Si (P63/mmc), slip by 1/3[2-1-10] on (0001), in the shuffle set; r2SCAN meta-GGA; Burgers vector magnitude of the slip 3.832 Å
amorphous InGaZnO4 of low density (4.75 g/cm³), O atom (bonded to 1 In and 2 Ga; 3.76 Å from the defect) at an O vacancy (charge +2; the missing O was bonded to 1 In, 1 Ga and 1 Zn; nearest metals Zn at 2.0 Å, In at 2.3 Å, Ga at 2.9 Å, Zn at 3.2 Å and Ga at 3.3 Å); r2SCAN meta-GGA (remark: such values missed their lab check; a learned potential made the glass); C_Q (e²qQ/h) of ¹⁷O 4.39 MHz; quadrupolar asymmetry parameter η_Q 0.30